First-principles data

| Crystal | Symmetry | Case | Functional | Electronic DOS in a window of about ±0.2 eV centered on the Fermi energy [states/eV per atom] |
|---|---|---|---|---|
| BaCuP | P6<sub>3</sub>/mmc | under 1 GPa | DFT-r2SCAN | 0.115 |